Simulation summary

- SiO<sub>2</sub>/Si<sub>3</sub>N<sub>4</sub> stack, Si atom (bonded to 4 N at 1.70 to 1.75 Å; 2.8 Å from the defect's centre; 6.2 Å into the amorphous Si3N4 from the other interface) at interstitial Si (charge +2; 6.8 Å into the amorphous Si3N4 from the interface) in a stack: r2SCAN ΔSCF on HSE06 geometries (remark: atoms' shifts narrowly missed their lab check; one small model of the interface; includes a wider rearrangement of the stack; a bond of the stack has broken; the frozen core made Si's shifts 12% too large in test molecules; not converged with the cell's size) core-level Si 2p binding-energy shift (relative to the same atom without the defect) 0.29 eV
- Si(100)-(2×1) with one OH and one H per dimer, all OH on the same side of the dimer row, reaction O-H* + Sn(NMe2)4 → O-Sn(NMe2)3* + HNMe2 (first ligand exchange), A = 1.18 nm² per surface cell: ωB97M-V//r2SCAN+rVV10 (remark: not checked against measurements) adsorption energy before reaction (negative if bound) -1.21 eV, reaction energy (from the separated reactants to the separated products) -1.30 eV, reaction energy (from the separated reactants to the adsorbed products, before desorption) -1.86 eV, desorption energy of the gaseous product 0.56 eV
- pristine anatase TiO<sub>2</sub>(101), O atom (bonded to C, and to Ti of the surface) of intact adsorbed acetone, adsorbed at an areal density of 0.86/nm²: r2SCAN ΔSCF on r2SCAN+rVV10 geometries (remark: not checked against measurements) core-level O 1s binding-energy shift (relative to O bonded to C in gaseous acetone) 0.49 eV, initial-state part of the O 1s shift (relative to O bonded to C in gaseous acetone) 2.11 eV, final-state (screening) part of the O 1s shift (relative to O bonded to C in gaseous acetone) -1.62 eV
- amorphous multicomponent oxide with In, Ga and Zn cations in a mole ratio of 1:3:2, Ga atom (bonded to 4 O; 3.49 Å from the defect) at interstitial H (charge -1; as H on metal; nearest metals Ga at 1.8 Å, Zn at 1.8 Å, Zn at 2.8 Å, In at 2.9 Å and Ga at 3.1 Å): r²SCAN (remark: such values missed their lab check; a learned potential made the glass; usually not the lowest form at this charge) quadrupole coupling C_Q of ⁷¹Ga -14.9 MHz, field-gradient asymmetry η 0.81
- 8-formula-unit BaTiO<sub>3</sub> perovskite supercell with 3 Nd substituted for Ba and 3 Al for Ti, one special quasirandom structure, stress-free: r2SCAN+rVV10 (remark: not checked against measurements) energy relative to 0.625 perovskite BaTiO3 + 0.375 perovskite NdAlO3 231.9 meV per formula unit
- cubic Mo<sub>3</sub>Si (trimolybdenum silicide) in Pm-3n, #223, V_Mo–S complex, S with 6 Mo and 3 Si neighbors, including Mo vacancy formation, chemical potentials from gaseous S<sub>2</sub> for S and the pure element for Mo: r2SCAN+rVV10 on rescaled r2SCAN geometries (remark: not checked against measurements) solution energy (without zero-point energy) 1.37 eV, solution energy (with zero-point energy from r2SCAN) 1.40 eV
- the fifth transition state in the aqueous cleavage of the Si-O bond of Si(OSiH3)F2-OSiH3 (a cluster model of SiO2) by OH⁻, 6 further explicit waters, etchant at 1 mol/L, associative path; at this point: Si-O breaks: B3LYP-D4/C-PCM Si-O distance (bond to the leaving group) 2.316 Å, magnitude of the imaginary frequency 71 cm-1
- baddeleyite-type hafnium dioxide, In<sub>Hf</sub>–Nb<sub>Hf</sub> center, charge 0, atom: O with 1 Nb at 1.88 Å, 1 Hf at 2.13 Å and 1 In at 2.31 Å, 1.9 Å from the defect: HSE06 ΔSCF on r2SCAN geometries (remark: such values missed their lab check) core-level O 1s binding-energy shift (relative to the same site in the perfect crystal) 0.29 eV, core-level O 1s binding-energy shift (relative to the mean over O's sites in the perfect crystal) 0.03 eV